We ran r²SCAN+rVV10 on a freestanding ZrO2 membrane with (001) faces and 6 cation layers, derived from the polar oIII polymorph (Pca2_1) (P ∥ c, 1×2 supercell of area 53 Å², 2 OH⁻/H⁺ adsorbate pairs on the +/− polar faces, 1 Mg on Zr sites plus 1 V_O, dopants in the first cation layer at the − face) (remark: this method missed its lab check; the doped film is only metastable with the dopants in the middle; includes a rearrangement of a face with the dopants in the middle) and found that its segregation energy from the film center, negative if favorable is -0.804 eV per Mg. When a free-standing (001) film of 6 cation layers cut from monoclinic (P21/c) HfO2 (2×1 cell, bare, doped with 1 Mg for Hf and 1 O vacancy per 53 Å² cell, dopants in the second cation layer) is calculated with r²SCAN on r²SCAN+rVV10 geometries (remark: the same calculation in r2SCAN+rVV10 missed its lab check), the segregation energy from the film center, negative if favorable is -0.943 eV per Mg. We ran LDA on r²SCAN+rVV10 geometries on a free-standing (101) film of 6 cation layers cut from anatase (I41/amd) TiO2 (2×1 cell, bare, doped with 1 Mg for Ti and 1 O vacancy per 39 Å² cell, dopants in the outermost cation layer) (remark: the same calculation in r2SCAN+rVV10 missed its lab check) and found that its segregation energy from the film center, negative if favorable is -0.889 eV per Mg.